DFT results

| Formula | Space group | Case | Functional | Near-Fermi-level density of states (DOS, window half-width ≈ 0.4 eV) [states/eV per atom] |
|---|---|---|---|---|
| Ir<sub>2</sub>HfSc<sub>2</sub> | P-3m1 | neutral hafnium on the iridium site (Hf<sub>Ir</sub>), 45 atoms/cell | rev-vdW-DF2 | 0.658 |
| Ru<sub>2</sub>MoZr<sub>3</sub>Si<sub>3</sub> | Cm | neutral silicon monovacancy (V<sub>Si</sub>) (next to 1 Mo, 2 Ru and 6 Zr), 27 atoms/cell | DFT-r2SCAN | 0.508 |